Q: What does rev-vdW-DF2 give for solid Ag3(C8H10F3N2)3 (C8H10F3N2 has SMILES CC(C)(C)c1cc(C(F)(F)F)[n-]n1) (molecular crystal, space group P21/c, 4 formula units per primitive cell, an ordered model of a disordered crystal)?
A: The average silver–nitrogen bond length is 2.080 Å, the min. intermol. N-H dist. is 2.54 Å, the min. intermol. C-H dist. is 2.66 Å, the min. intermol. F-N dist. is 2.93 Å and the closest approach of silver atoms in different molecules is 3.29 Å.